TASK gives La2PdCuGe2 [P-6m2] a density of states within about 0.2 eV of the Fermi energy of 0.367 states/eV per atom.
r²SCAN predicts that a neutral As-on-P antisite in Rb2AsP2 [Fmmm] (50-atom cell, from the pure elements) has a formation energy E_f of 0.04 eV.
optB88-vdW predicts that a substitutional K impurity at the La site in MgLa2Rh3Ge4 [P-4m2] (1 in 8) has a density of states within about 0.4 eV of the Fermi energy of 0.612 states/eV per atom.
GGA-PBEsol predicts that YSc4N5 [C2/m] has a Voigt–Reuss–Hill shear modulus of 153.1 GPa, a Hill Young's modulus E_H of 366.8 GPa, a ν_VRH of 0.198, a polycrystalline P-wave velocity of 9.228 km s⁻¹, a shear sound speed (polycrystalline) of 5.663 km s⁻¹ and a θ_D^el of 817.8 K.
MACE-MPA-0 (machine-learned potential) gives MnFe2Co2 [P-1] a Voigt–Reuss–Hill shear modulus of 69.81 GPa, a Hill Young's modulus E_H of 181.7 GPa, a maximum zone-centre vibrational frequency of the computational cell of 262.7 cm-1, a ν_VRH of 0.301, a polycrystalline P-wave velocity of 5.470 km s⁻¹ and a shear sound speed (polycrystalline) of 2.918 km s⁻¹.
r²SCAN+SOC gives a neutral B interstitial in TaTi2C2Si [P-3m1] (48-atom cell, from the pure elements) (remark: doubtful: it includes the strain energy of another functional's geometry) a formation energy E_f of 0.93 eV.
LDA predicts that a two-dimensional crystal of ZrTeS4 [P2/m] (3 layers) has an electron affinity (EA) of 5.10 eV.
HSE gives a substitutional As impurity at the Te site (next to 6 Pb) in PbSnSeTe [R-3m] (1 in 8) a calculated largest spacing between adjacent energy levels near the Fermi level of 0.251 eV and a calculated energy gap between occupied and unoccupied states of 0.000 eV.
r²SCAN predicts that a substitutional Zn impurity at the Al site (8-fold site) in TiCo2Al3 [P4/mmm] (1 in 12) has a unit-cell parameter a of 2.819 Å, a c lattice constant of 9.681 Å, an average of the 8 shortest interatomic distances from the doping site of 2.463 Å and a ΔV/V (per-atom volumes) of 0.036 %.
GGA-PBEsol predicts that PdNi7 [Fm-3m] has a density of states within about 0.4 eV of the Fermi energy of 1.514 states/eV per atom and a maximum spin magnetic moment on a single atom of 0.720 μB.
GGA-PBEsol predicts that the Hf2S3(010) surface [C2/m] (5.3 Å film) has an E_surf of 0.78 J/m².
HSE gives Nb3Cu [Pm-3n] a calculated VBM–CBM gap of 0.00 eV.
GGA-PBEsol predicts that Sc2AsS [R-3m] has a volume of 18.4 Å3/atom.
LDA gives La3As2S [Immm] a density of states within about 0.2 eV of the Fermi energy of 0.320 states/eV per atom.
r²SCAN+D3(BJ)-ATM predicts that a two-dimensional crystal of Mo5S6Se4 [Cm] (1 layer) has an electron affinity (EA) of 4.18 eV.
r²SCAN+rVV10 gives a neutral missing Mo atom in KFeMo2O8 [P-3] (36-atom cell) a total spin magnetic moment of the cell of 15 μB and a maximum spin magnetic moment on a single atom of 4.020 μB.
r²SCAN+SOC predicts that a substitutional Sn impurity at the In site in InGa2AlP4 [P3m1] (1 in 4) has an energy of substitution of 1.50 eV.
r²SCAN predicts that the CaRuBN(100) surface [P4/nmm] (5.4 Å film) has an E_surf of 1.76 J/m².
WC gives Sc2ZnAl [P4/mmm] (remark: doubtful: it includes the strain energy of another functional's geometry) a formation energy from the elements of -0.44 eV atom⁻¹.
MS0 gives AgTeF6 [P-31c] a density of states within about 0.4 eV of the Fermi energy of 0.189 states/eV per atom.
HSEsol gives a neutral missing Al atom in Hf2RuAl3 [R-3m] (24-atom cell) a density of states within about 0.4 eV of the Fermi energy of 0.620 states/eV per atom.
HSE gives ZnCu [Fd-3m] a calculated VBM–CBM gap of 0.00 eV. Measurements on ZnCu (Pm-3m) find a band gap of 0 eV (metallic, no gap).
rev-vdW-DF2 gives a substitutional W impurity at the Ag site in Ag2CdGeS4 [Pmn21] (1 in 8) (remark: doubtful: it includes the strain energy of another functional's geometry) an energy of substitution of 2.42 eV.
PET-OMAD-S (machine-learned potential) predicts that B3N2P [I-4m2] has a B_0 of 260 GPa.
PET-OMat-S+D3(BJ) (machine-learned potential) gives a neutral H interstitial in In3Al4As7 [Cm] (42-atom cell, from the pure elements) a formation energy E_f of 1.07 eV.
BEEF-vdW gives CaMgIn [P4/nmm] a wavenumber of the lowest-lying optical phonon at the Brillouin zone centre (negative if imaginary) of 69.48 cm-1.
HLE16 gives a substitutional Ta impurity at the Ag site in chalcopyrite AgInS2 (1 in 10) (remark: doubtful: the moment doesn't fit the electron count, so bands are partly filled on this k-mesh) a total spin magnetic moment of the cell of 3.065 μB and a maximum spin magnetic moment on a single atom of 1.868 μB.
HSE predicts that a neutral native O interstitial in Sr2BiNbO6 [R3] (30-atom cell) (remark: doubtful) has a calculated largest spacing between adjacent energy levels near the Fermi level of 1.437 eV.
r²SCAN predicts that BaSb [P-62m] has a calculated largest spacing between adjacent energy levels near the Fermi level of 0.450 eV and a calculated energy gap between occupied and unoccupied states of 0.450 eV.
HISS+SOC gives Ca2AuO2Br [R-3m] a calculated min. direct gap of 4.062 eV.
GGA-PBEsol predicts that the Zr2IrZn(100) surface [P21/m] (10.1 Å film) has a density of states within about 0.2 eV of the Fermi energy of 0.797 states/eV per atom.
HISS predicts that Si substituting for Al (6-fold site) in Sc3Cu2Al7 [C2/m] (1 in 21) has a density of states within about 0.4 eV of the Fermi energy of 0.284 states/eV per atom.